Simulation summary

Task: estimate the G0W0@r²SCAN result for CdSiAsP [Cc, #9] (start: r²SCAN, carriers: holes).
Answer: hole mass by G0W0, in the lightest direction 0.18 mₑ, hole mass by G0W0, in the heaviest direction 0.71 mₑ, assured density-of-states mass of the holes by G0W0 0.37 mₑ, complexity factor of the holes by G0W0 1.1 and assured complexity factor of the holes by G0W0 1.1

Task: estimate the r²SCAN+rVV10 result for Sr4HfTi3O12 [Cmmm].
Answer: density 5.81 g/cm³, energy above competing phases 23 meV/atom and cohesive energy 6.72 eV/atom

Task: estimate the r2SCAN result for Ga4AsP3 [P-43m, #215].
Answer: shear modulus 55 GPa and Young's modulus 136 GPa

Q: What does r2SCAN give for Bi2Ga2Al2O9 [Pbam]?
A: The electron effective mass is 0.63 m_e.

Task: estimate the r2SCAN result for CdAsP [Pna21].
Answer: density 4.79 g/cm³, energy above competing phases 26 meV/atom and cohesive energy 2.59 eV/atom

Q: What does r2SCAN give for Zn2TeS [R3m, #160]?
A: The electronic permittivity by r2SCAN is 6.78.

Q: What does strained cells' stresses (r²SCAN+rVV10) give for K2PdSe2 [Immm, #71]?
A: The longitudinal modulus, as AMSET was given it is 58 GPa.

Task: estimate the PBE0 result for La3YO6 [R-3, #148].
Answer: formation energy -3.6 eV/atom

Task: estimate the r²SCAN+rVV10 result for SrRhBi2 (112) [Cmcm, #63].
Answer: surface energy 0.7 J/m2

Q: What does r²SCAN+rVV10 give for Ta8Tc [I4/mmm, #139]?
A: The bulk modulus is 219 GPa.

Task: estimate the HSE06 result for antimony thiophosphate (SbPS4) [P-1, #2].
Answer: calculated band gap 2.8 eV

Q: What does r²SCAN+U give for huntite-type neodymium ferroborate?
A: The bulk modulus is 178 GPa.